Tl2Po (space group P3), Sb incorporated on the Po sublattice (site 1 of 3), 16.7% Sb substitution
functional: HSE
calculated gap between filled and empty levels: 0.000 eV

Fe2PtNi (space group I4/mmm)
functional: BEEF-vdW
remark: doubtful: it includes the strain energy of another functional's geometry
energy of formation: -0.16 eV/atom

LaRhGa (space group P63/mmc)
functional: r²SCAN
energy of formation: -0.83 eV/atom

MoPt3Pd3, (0001) surface slab, ~9 Å thick, indexed on the ordered crystal's axes, outermost Pd replaced by Au
functional: r²SCAN
calculated band gap: 0.00 eV

La6In2CO (space group Fm-3m)
functional: OFR2
density of states within about 0.4 eV of the Fermi level: 0.555 states/eV per atom

ScCuS2 (space group P3m1)
functional: r²SCAN
bulk modulus: 91 GPa

In2GaAl3Sb6 (space group P-4m2), neutral Sb-on-In antisite, 24-atom simulation cell, with respect to the elemental phases
functional: r²SCAN
defect formation energy: 1.87 eV

NaSmSe2 (space group R-3m)
functional: r²SCAN
calculated band gap: 0.00 eV

Nb4W3(0001) (space group R-3m), thickness t = 13.0 Å
functional: HSE
remark: doubtful: it includes the strain energy of another functional's geometry
surface energy: 3.41 J/m2

ScPdSn (space group P-62c), neutral Sn-site vacancy, 36-atom simulation cell, with respect to the elemental phases
functional: GGA-PBEsol
defect formation energy: 2.73 eV

SnTaVS6 (space group Cm), sheet, 2 layers
functional: MS-B86bl
spin polarisation near the Fermi level: 84.48 %
largest spin moment on one atom: 1.653 μB

La6As2SbBi3 (space group P-1), Te incorporated on the Bi sublattice (site 2 of 2), 1-in-9 replacement
functional: GGA-PBEsol
substitution energy: -1.60 eV

Ba2GeO4(001) (space group I4/mmm), thickness t = 12.9 Å
functional: HSEsol
electron affinity: 0.60 eV

Sc5ZrIn4 (space group P4/mmm)
functional: r²SCAN
lattice constant a: 3.346 Å
lattice constant c: 20.22 Å
density: 5.686 g/cm³
mean distance to the nearest neighbour: 3.103 Å
shortest distance between two atoms: 3.090 Å

In2Al2PSb3 (space group Pm), neutral Sb vacancy (site 1 of 3), 32-atom cell
functional: DFT-LDA
calculated gap between filled and empty levels: 0.000 eV

In2BiO5 (space group C2/c), (100) surface, 10.3 Å film
functional: GGA-PBEsol
remark: doubtful: the cell's symmetry or starting geometry may have kept it from a lower structure
work function: 5.66 eV

Ta4BiS7 (space group R-3m), far pair
functional: HSE12s
density of states within about 0.4 eV of the Fermi level: 0.432 states/eV per atom

HgTl2SnI4 (space group C2/m), neutral I interstitial, 24-atom simulation cell, with respect to the elemental phases
functional: GGA-PBEsol
defect formation energy: -0.04 eV

Li2AcBS4 (space group I-42m), (100) surface, 6.3 Å film
functional: HSE
mean distance to the nearest neighbour: 2.162 Å
distance between the film's outermost nuclei: 5.751 Å
shortest distance between two atoms: 1.915 Å

RhSn4(010) (space group Ccce), thickness t = 11.5 Å
functional: PET-OMAD-S (machine-learned potential)
surface energy: 0.53 J/m2

Ag4SnSe5(001) (space group I4/m), thickness t = 10.9 Å
functional: BEEF-vdW
density of states within about 0.2 eV of the Fermi level: 0.451 states/eV per atom

Ag2CuVTe4 (space group P-42m), Cd incorporated on the Cu sublattice, 1-in-4 replacement
functional: r²SCAN
substitution energy: 0.05 eV

WPd2Au2 (space group Cm)
functional: rSCAN
calculated band gap: 0.00 eV

CaZn2Sb2 (space group Amm2), Sn incorporated on the Sb sublattice (8-fold site), 1-in-12 replacement
functional: r²SCAN
density of states within about 0.4 eV of the Fermi level: 0.196 states/eV per atom

Mg6RhAg(100) (space group I4/mmm), thickness t = 6.8 Å
functional: rev-vdW-DF2
work function: 4.03 eV

GdCo2Ge2 (space group I4/mmm), neutral Co-site vacancy, 30-atom host supercell
functional: r²SCAN
remark: doubtful
density of states within about 0.4 eV of the Fermi level: 0.502 states/eV per atom
spin polarisation near the Fermi level: 1.22 %
net spin moment of the cell: 0.728 μB
largest spin moment on one atom: 7.171 μB

U2N2Te(101) (space group I4/mmm), thickness t = 3.7 Å
functional: PBEsol+SOC
density of states within about 0.2 eV of the Fermi level: 2.159 states/eV per atom
largest spin moment on one atom: 1.538 μB
largest orbital moment on one atom, in size: 2.642 μB

VNiGe (space group P21/m)
functional: DFT-LDA
remark: doubtful: it includes the strain energy of another functional's geometry
energy of formation: -0.31 eV/atom

MgPb2I6 (space group C2/m)
functional: r2SCAN+D3(BJ)
energy of formation: -1.14 eV/atom

Al3GaSb4 (space group P-43m)
functional: GGA-PBEsol
volume: 29.2 Å³/atom

CrP2(100) (space group C2/m), thickness t = 10.6 Å
functional: PET-MAD-S 1.6 (machine-learned potential)
surface energy: 1.54 J/m2

BaYNO (space group Pca21)
functional: HSE
lattice constant a: 7.111 Å
lattice constant b: 8.444 Å
lattice constant c: 5.569 Å
density: 5.090 g/cm³
mean distance to the nearest neighbour: 2.331 Å
shortest distance between two atoms: 2.234 Å